DFT results

Ba<sub>2</sub>CuIn<sub>3</sub> in Cm
functional: r2SCAN meta-GGA
unscreened plasma frequency: 3.01 eV
rms band velocity at the Fermi level: 3.86 ×10⁵ m/s
ρ<sub>0λ</sub> product: 24.8 ×10⁻¹⁶ Ω m²
smallest principal plasma frequency: 2.81 eV
maximum plasma frequency: 3.24 eV
product of resistivity and electron mean free path along the most favourable axis: 22.1 ×10⁻¹⁶ Ω m²

ZrTaMoIr in F-43m
functional: r2SCAN meta-GGA
unscreened plasma frequency: 3.39 eV
rms band velocity at the Fermi level: 5.91 ×10⁵ m/s
ρ<sub>0λ</sub> product: 26.7 ×10⁻¹⁶ Ω m²

Y2Ru3Si5 in Ibam
functional: r2SCAN meta-GGA
unscreened plasma frequency: 1.60 eV
rms band velocity at the Fermi level: 3.41 ×10⁵ m/s
ρ<sub>0λ</sub> product: 70.0 ×10⁻¹⁶ Ω m²
smallest principal plasma frequency: 1.06 eV
maximum plasma frequency: 2.10 eV
product of resistivity and electron mean free path along the most favourable axis: 45.1 ×10⁻¹⁶ Ω m²

La<sub>2</sub>MgAg<sub>4</sub>Ga<sub>3</sub> in P-4m2
functional: r2SCAN meta-GGA
unscreened plasma frequency: 3.97 eV
rms band velocity at the Fermi level: 4.47 ×10⁵ m/s
ρ<sub>0λ</sub> product: 15.2 ×10⁻¹⁶ Ω m²
smallest principal plasma frequency: 3.36 eV
maximum plasma frequency: 4.24 eV
product of resistivity and electron mean free path along the most favourable axis: 12.9 ×10⁻¹⁶ Ω m²

SrAg2In in P63/mmc
functional: r2SCAN meta-GGA
unscreened plasma frequency: 5.54 eV
rms band velocity at the Fermi level: 8.56 ×10⁵ m/s
ρ<sub>0λ</sub> product: 14.7 ×10⁻¹⁶ Ω m²
smallest principal plasma frequency: 3.86 eV
maximum plasma frequency: 6.21 eV
product of resistivity and electron mean free path along the most favourable axis: 12.5 ×10⁻¹⁶ Ω m²

Pt5Al in Cmmm
functional: r2SCAN meta-GGA
unscreened plasma frequency: 4.77 eV
rms band velocity at the Fermi level: 3.97 ×10⁵ m/s
ρ<sub>0λ</sub> product: 10.2 ×10⁻¹⁶ Ω m²
smallest principal plasma frequency: 4.18 eV
maximum plasma frequency: 5.27 eV
product of resistivity and electron mean free path along the most favourable axis: 8.68 ×10⁻¹⁶ Ω m²

Sr<sub>3</sub>Ni<sub>2</sub>Al<sub>7</sub> in R-3m
functional: r2SCAN meta-GGA
unscreened plasma frequency: 4.28 eV
rms band velocity at the Fermi level: 5.29 ×10⁵ m/s
ρ<sub>0λ</sub> product: 15.0 ×10⁻¹⁶ Ω m²
smallest principal plasma frequency: 4.07 eV
maximum plasma frequency: 4.38 eV
product of resistivity and electron mean free path along the most favourable axis: 14.4 ×10⁻¹⁶ Ω m²

Hf<sub>2</sub>Ti<sub>4</sub>Al<sub>3</sub>C<sub>3</sub> in C2/c
functional: r2SCAN meta-GGA
unscreened plasma frequency: 2.72 eV
rms band velocity at the Fermi level: 3.44 ×10⁵ m/s
ρ<sub>0λ</sub> product: 25.2 ×10⁻¹⁶ Ω m²
smallest principal plasma frequency: 1.62 eV
maximum plasma frequency: 3.15 eV
product of resistivity and electron mean free path along the most favourable axis: 19.7 ×10⁻¹⁶ Ω m²

BaAuSn<sub>2</sub>As in Cmcm
functional: r2SCAN+rVV10
unscreened plasma frequency: 3.04 eV
rms band velocity at the Fermi level: 5.85 ×10⁵ m/s
ρ<sub>0λ</sub> product: 34.6 ×10⁻¹⁶ Ω m²
smallest principal plasma frequency: 2.98 eV
maximum plasma frequency: 3.14 eV
product of resistivity and electron mean free path along the most favourable axis: 31.6 ×10⁻¹⁶ Ω m²

RbSrPu<sub>2</sub>I<sub>8</sub> in P2/m
functional: r2SCAN+U
unscreened plasma frequency: 0.33 eV
rms band velocity at the Fermi level: 0.65 ×10⁵ m/s
ρ<sub>0λ</sub> product: 315 ×10⁻¹⁶ Ω m²
smallest principal plasma frequency: 0.02 eV
maximum plasma frequency: 0.56 eV
product of resistivity and electron mean free path along the most favourable axis: 107 ×10⁻¹⁶ Ω m²

Pt<sub>7</sub>Sb in Fm-3m
functional: r2SCAN meta-GGA
unscreened plasma frequency: 3.71 eV
rms band velocity at the Fermi level: 2.60 ×10⁵ m/s
ρ<sub>0λ</sub> product: 10.4 ×10⁻¹⁶ Ω m²

Fr<sub>2</sub>Tl<sub>3</sub>Sb in C2/c
functional: r2SCAN meta-GGA
unscreened plasma frequency: 2.08 eV
rms band velocity at the Fermi level: 4.48 ×10⁵ m/s
ρ<sub>0λ</sub> product: 58.3 ×10⁻¹⁶ Ω m²
smallest principal plasma frequency: 0.45 eV
maximum plasma frequency: 3.43 eV
product of resistivity and electron mean free path along the most favourable axis: 22.9 ×10⁻¹⁶ Ω m²

Ca<sub>2</sub>Pt<sub>2</sub>Ga<sub>3</sub>Ge in Cm
functional: r2SCAN meta-GGA
unscreened plasma frequency: 4.68 eV
rms band velocity at the Fermi level: 6.79 ×10⁵ m/s
ρ<sub>0λ</sub> product: 16.0 ×10⁻¹⁶ Ω m²
smallest principal plasma frequency: 3.91 eV
maximum plasma frequency: 5.70 eV
product of resistivity and electron mean free path along the most favourable axis: 11.1 ×10⁻¹⁶ Ω m²

Ti<sub>5</sub>Ru<sub>6</sub>Ga in Immm
functional: r2SCAN meta-GGA
unscreened plasma frequency: 3.54 eV
rms band velocity at the Fermi level: 5.46 ×10⁵ m/s
ρ<sub>0λ</sub> product: 22.7 ×10⁻¹⁶ Ω m²
smallest principal plasma frequency: 3.25 eV
maximum plasma frequency: 3.86 eV
product of resistivity and electron mean free path along the most favourable axis: 19.5 ×10⁻¹⁶ Ω m²

Mg<sub>2</sub>RhIrSn<sub>4</sub> in Amm2
functional: r2SCAN meta-GGA
unscreened plasma frequency: 4.13 eV
rms band velocity at the Fermi level: 6.62 ×10⁵ m/s
ρ<sub>0λ</sub> product: 20.6 ×10⁻¹⁶ Ω m²
smallest principal plasma frequency: 3.52 eV
maximum plasma frequency: 4.50 eV
product of resistivity and electron mean free path along the most favourable axis: 16.6 ×10⁻¹⁶ Ω m²

Sr<sub>2</sub>MgGa in Fm-3m
functional: r2SCAN meta-GGA
unscreened plasma frequency: 4.20 eV
rms band velocity at the Fermi level: 5.55 ×10⁵ m/s
ρ<sub>0λ</sub> product: 16.5 ×10⁻¹⁶ Ω m²

La<sub>3</sub>Y<sub>2</sub>TaN<sub>6</sub> in C2/m
functional: r2SCAN meta-GGA
unscreened plasma frequency: 4.05 eV
rms band velocity at the Fermi level: 6.50 ×10⁵ m/s
ρ<sub>0λ</sub> product: 19.9 ×10⁻¹⁶ Ω m²
smallest principal plasma frequency: 3.94 eV
maximum plasma frequency: 4.17 eV
product of resistivity and electron mean free path along the most favourable axis: 19.1 ×10⁻¹⁶ Ω m²

Sr<sub>3</sub>Pt<sub>2</sub>Ge<sub>4</sub> in C2/m
functional: r2SCAN meta-GGA
unscreened plasma frequency: 3.65 eV
rms band velocity at the Fermi level: 6.57 ×10⁵ m/s
ρ<sub>0λ</sub> product: 26.0 ×10⁻¹⁶ Ω m²
smallest principal plasma frequency: 1.08 eV
maximum plasma frequency: 5.10 eV
product of resistivity and electron mean free path along the most favourable axis: 14.0 ×10⁻¹⁶ Ω m²

Mg<sub>4</sub>Ir<sub>2</sub>InSn in P-6m2
functional: r2SCAN meta-GGA
unscreened plasma frequency: 4.80 eV
rms band velocity at the Fermi level: 5.19 ×10⁵ m/s
ρ<sub>0λ</sub> product: 12.9 ×10⁻¹⁶ Ω m²
smallest principal plasma frequency: 3.39 eV
maximum plasma frequency: 5.37 eV
product of resistivity and electron mean free path along the most favourable axis: 11.2 ×10⁻¹⁶ Ω m²

Au<sub>3</sub>Sn<sub>2</sub>Ge<sub>2</sub> in C2/m
functional: r2SCAN meta-GGA
unscreened plasma frequency: 5.61 eV
rms band velocity at the Fermi level: 8.90 ×10⁵ m/s
ρ<sub>0λ</sub> product: 14.8 ×10⁻¹⁶ Ω m²
smallest principal plasma frequency: 4.99 eV
maximum plasma frequency: 6.27 eV
product of resistivity and electron mean free path along the most favourable axis: 12.5 ×10⁻¹⁶ Ω m²

K2AgCu2Cl6 in C2/m
functional: r2SCAN+U+rVV10
unscreened plasma frequency: 1.43 eV
rms band velocity at the Fermi level: 2.92 ×10⁵ m/s
ρ<sub>0λ</sub> product: 71.2 ×10⁻¹⁶ Ω m²
smallest principal plasma frequency: 0.18 eV
maximum plasma frequency: 2.30 eV
product of resistivity and electron mean free path along the most favourable axis: 27.5 ×10⁻¹⁶ Ω m²

MgPd5Cu2 in I4/mmm
functional: r2SCAN meta-GGA
unscreened plasma frequency: 5.81 eV
rms band velocity at the Fermi level: 5.36 ×10⁵ m/s
ρ<sub>0λ</sub> product: 8.84 ×10⁻¹⁶ Ω m²
smallest principal plasma frequency: 5.31 eV
maximum plasma frequency: 6.04 eV
product of resistivity and electron mean free path along the most favourable axis: 7.85 ×10⁻¹⁶ Ω m²

V<sub>3</sub>Ir<sub>2</sub>Pt in Imma
functional: r2SCAN meta-GGA
unscreened plasma frequency: 4.17 eV
rms band velocity at the Fermi level: 3.54 ×10⁵ m/s
ρ<sub>0λ</sub> product: 11.5 ×10⁻¹⁶ Ω m²
smallest principal plasma frequency: 3.42 eV
maximum plasma frequency: 5.14 eV
product of resistivity and electron mean free path along the most favourable axis: 7.40 ×10⁻¹⁶ Ω m²

Y<sub>2</sub>MgCo<sub>2</sub> in P4/mbm
functional: r2SCAN meta-GGA
unscreened plasma frequency: 2.01 eV
rms band velocity at the Fermi level: 2.21 ×10⁵ m/s
ρ<sub>0λ</sub> product: 29.1 ×10⁻¹⁶ Ω m²
smallest principal plasma frequency: 1.88 eV
maximum plasma frequency: 2.26 eV
product of resistivity and electron mean free path along the most favourable axis: 23.0 ×10⁻¹⁶ Ω m²

Mg<sub>2</sub>In<sub>5</sub>Bi<sub>4</sub> in P2/m
functional: r2SCAN+rVV10
unscreened plasma frequency: 4.59 eV
rms band velocity at the Fermi level: 7.69 ×10⁵ m/s
ρ<sub>0λ</sub> product: 19.8 ×10⁻¹⁶ Ω m²
smallest principal plasma frequency: 3.49 eV
maximum plasma frequency: 5.96 eV
product of resistivity and electron mean free path along the most favourable axis: 13.4 ×10⁻¹⁶ Ω m²

Zr<sub>4</sub>NiGe in I422
functional: r2SCAN meta-GGA
unscreened plasma frequency: 2.98 eV
rms band velocity at the Fermi level: 2.62 ×10⁵ m/s
ρ<sub>0λ</sub> product: 15.7 ×10⁻¹⁶ Ω m²
smallest principal plasma frequency: 2.78 eV
maximum plasma frequency: 3.34 eV
product of resistivity and electron mean free path along the most favourable axis: 14.0 ×10⁻¹⁶ Ω m²

Sc<sub>4</sub>Au<sub>2</sub>ZnGa in R-3m
functional: r2SCAN meta-GGA
unscreened plasma frequency: 4.31 eV
rms band velocity at the Fermi level: 4.68 ×10⁵ m/s
ρ<sub>0λ</sub> product: 13.2 ×10⁻¹⁶ Ω m²
smallest principal plasma frequency: 4.21 eV
maximum plasma frequency: 4.35 eV
product of resistivity and electron mean free path along the most favourable axis: 13.0 ×10⁻¹⁶ Ω m²

Y<sub>2</sub>ScIn<sub>3</sub> in P4/mmm
functional: r2SCAN meta-GGA
unscreened plasma frequency: 3.29 eV
rms band velocity at the Fermi level: 4.41 ×10⁵ m/s
ρ<sub>0λ</sub> product: 23.7 ×10⁻¹⁶ Ω m²
smallest principal plasma frequency: 2.52 eV
maximum plasma frequency: 3.62 eV
product of resistivity and electron mean free path along the most favourable axis: 20.7 ×10⁻¹⁶ Ω m²

SrMo4O12 in Im-3m
functional: r2SCAN+U
unscreened plasma frequency: 4.19 eV
rms band velocity at the Fermi level: 7.11 ×10⁵ m/s
ρ<sub>0λ</sub> product: 20.0 ×10⁻¹⁶ Ω m²
current spin polarisation P: 18 %

Cu6GaSn in Pmm2
functional: r2SCAN meta-GGA
unscreened plasma frequency: 7.73 eV
rms band velocity at the Fermi level: 10.3 ×10⁵ m/s
ρ<sub>0λ</sub> product: 8.75 ×10⁻¹⁶ Ω m²
smallest principal plasma frequency: 7.35 eV
maximum plasma frequency: 8.29 eV
product of resistivity and electron mean free path along the most favourable axis: 7.90 ×10⁻¹⁶ Ω m²

Fe<sub>4</sub>NiIr<sub>7</sub> in P-3m1
functional: r2SCAN meta-GGA
unscreened plasma frequency: 5.57 eV
rms band velocity at the Fermi level: 4.24 ×10⁵ m/s
ρ<sub>0λ</sub> product: 7.97 ×10⁻¹⁶ Ω m²
smallest principal plasma frequency: 2.16 eV
maximum plasma frequency: 6.65 eV
product of resistivity and electron mean free path along the most favourable axis: 5.86 ×10⁻¹⁶ Ω m²

BaAu<sub>2</sub>As<sub>2</sub> in C2/m
functional: r2SCAN meta-GGA
unscreened plasma frequency: 2.00 eV
rms band velocity at the Fermi level: 4.69 ×10⁵ m/s
ρ<sub>0λ</sub> product: 64.9 ×10⁻¹⁶ Ω m²
smallest principal plasma frequency: 1.46 eV
maximum plasma frequency: 2.71 eV
product of resistivity and electron mean free path along the most favourable axis: 39.1 ×10⁻¹⁶ Ω m²